A chemically disordered alloy of Ir0.5Ru0.5O2 [No. 136] was studied in r2SCAN, where its heat of mixing equals -7.4 meV per atom, its symmetric Margules parameter W equals -0.089 eV per shared site, its net magnetic spin moment μ_spin equals 0.00 μB per atom, its ρ_calc equals 9.39 g/cm^3 and its unit-cell volume increase over the Vegard value equals -0.2 %.

Within r2SCAN+U, monoclinic Cs2CrH4F10(011) [No. 14] (top layer HF (out of CsH2F), then HF2, CsH (out of CsH2F) and F, from the bulk band edges) is found to have an electron affinity χ of 6.7 eV.

Within r2SCAN, hexagonal Sc3IrGa3Ge2(0001) [No. 189] (top layer Sc3Ir, then Ga3Ge2) is found to have a work function of 4.0 eV.

Er(Ho) in orthorhombic CsHoZnTe3 [No. 63] (growth conditions most conducive to defect formation) was studied in r2SCAN+rVV10 with HSE06 band edges, where its formation energy with the Fermi level at midgap equals -0.01 eV.

Te on As's site next to interstitial H in zinc-blende GaAs [F-43m] was studied in HSE06, where its association energy (positive means attraction) for (Te(As)–H(i))^+2 from Te(As)^+1 + H(i)^+1 equals -0.39 eV and its association energy (positive means attraction) for (Te(As)–H(i))^0 from Te(As)^+1 + H(i)^-1 equals 0.78 eV.

Within HSE06, the Zr(Al)-B(Al) associate in wurtzite AlN [No. 186] is found to have an association energy (positive means attraction) for (B(Al)–Zr(Al))^+2 from B(Al)^+1 + Zr(Al)^+1 of -0.15 eV, an association energy (positive means attraction) for (B(Al)–Zr(Al))^+1 from B(Al)^0 + Zr(Al)^+1 of 0.17 eV, an association energy (positive means attraction) for (B(Al)–Zr(Al))^0 from B(Al)^0 + Zr(Al)^0 of 0.44 eV and an association energy (positive means attraction) for (B(Al)–Zr(Al))^-1 from B(Al)^0 + Zr(Al)^-1 of 0.64 eV.

Interstitial H in spinel Sn3N4 [Fd-3m] was studied in r2SCAN with HSE06 band edges, where its trap depth Ec − Et (+1/0) equals 0.01 eV.

Within r2SCAN, V(Er)^0 in orthorhombic ErIrGa [No. 62] (Er-rich chemical potentials) is found to have a formation energy E_f of 4.1 eV.

Within r2SCAN+rVV10 with HSE06 band edges, Cr(Al) in monoclinic ordered AgAlTe1.5S0.5 [No. 5] is found to have a PL FWHM (300 K, hole capture, initial charge -1) of 0.23 eV.

orthorhombic Ca2TiO4(010) [No. 70] (top layer 2 O, then Ca, from the bulk band edges) was studied in HSE06, where its electron affinity χ equals 2.4 eV.

Cl(Se) in monoclinic PdSe2 [No. 14] was studied in r2SCAN+rVV10 with HSE06 band edges (remark: further charges may be stable), where its trap level Et − Ev (0/-1) equals 0.71 eV and its trap depth Ec − Et (0/-1) equals 0.33 eV.

N on O's site in CaGeO3 [I41/a] (site 16f at 0.14 0.47 0.56, in the growth that favours it most) was studied in r2SCAN with HSE06 band edges (remark: further charges may be stable), where its formation energy at the VBM for charge state 0 equals 2.93 eV and its formation energy at the VBM for charge state -1 equals 5.18 eV.

Within r2SCAN with HSE06 band edges, Mg on Sc's site in Sr2ScTaO6 [P21/c] (in the growth that favours it most) (remark: further charges may be stable) is found to have a formation energy at the VBM for charge state +1 of 0.70 eV, a formation energy at the VBM for charge state 0 of 1.10 eV and a formation energy at the VBM for charge state -1 of 1.95 eV.

Te vacancy in Na14Mg2Te9 [P-3] (site 1a at 0 0 0, in the growth that favours it most) was studied in r2SCAN+rVV10 with HSE06 band edges (remark: further charges may be stable), where its formation energy with the Fermi level at midgap equals 1.34 eV.

The Zr(In)-C(O) associate in bixbyite In2O3 [No. 206] was studied in HSE06, where its metastable trap level Et − Ev (+4/+3) equals 2.00 eV, its metastable trap depth Ec − Et (+4/+3) equals 0.61 eV, its metastable trap level Et − Ev (+1/0) equals 2.46 eV and its metastable trap depth Ec − Et (+1/0) equals 0.14 eV.

Within r2SCAN, tetragonal PrOs4B4(100) [No. 86] (top layer half a layer of Pr, then Os) is found to have an E_surf of 2.5 J/m^2.

Within r2SCAN+rVV10, rhombohedral BaSn2Sb2(10-11) [No. 166] (top layer half a layer of Ba, then Sn) is found to have a surface relaxation Δz of the outer Ba atoms (relative to the slab center, outward positive) of -0.14 Å.

F(O) in triclinic ordered Hf0.25Ti0.75O2 [No. 2] (2i site at (0.42, 0.63, 0.65)) was studied in HSE06 (remark: further charges may be stable), where its trap level Et − Ev (+1/0) equals 3.25 eV and its trap depth Ec − Et (+1/0) equals 0.81 eV.

The (110) surface of Ba2TmNbO6 [Fm-3m] (ending in 2 O over Ba2TmNbO2) was studied in r2SCAN, where its surface relaxation Δz of the outer O atoms (relative to the slab center, outward positive) equals -0.15 Å.

Within r2SCAN with HSE06 band edges, Al(Ge) in cubic ordered Ge0.125Si0.875 [No. 215] (growth conditions most conducive to defect formation) is found to have a formation energy at the VBM for charge state 0 of 1.24 eV and a formation energy at the VBM for charge state -1 of 1.29 eV.

orthorhombic GeO(010) [No. 29] (top layer Ge, then O, from the bulk band edges) was studied in r2SCAN+rVV10, where its VBM depth below vacuum equals 5.2 eV.

cubic Ni3Sb4O6F6(100) [No. 217] (top layer half a layer of O2F2, then 2 Sb) was studied in r2SCAN+U, where its surface relaxation Δz of the outer F atoms (relative to the slab center, outward positive) equals -0.14 Å and its surface relaxation Δz of the outer O atoms (relative to the slab center, outward positive) equals 0.03 Å.

Within HSE06, V on Sc's site in ScNbO4 [Pnc2] is found to have a trap level Et − Ev (+2/+1) of 1.82 eV, a trap depth Ec − Et (+2/+1) of 3.10 eV, a trap level Et − Ev (+1/0) of 2.59 eV, a trap depth Ec − Et (+1/0) of 2.33 eV, a trap level Et − Ev (0/-1) of 4.32 eV and a trap depth Ec − Et (0/-1) of 0.60 eV.

Within r2SCAN+rVV10, triclinic C12H14O16Zn3(001) [No. 2] (top layer HO, then O) is found to have an occupied surface-state energy relative to the VBM of 0.11 eV and a direction-averaged surface stress (tensile positive) of -0.2 N/m.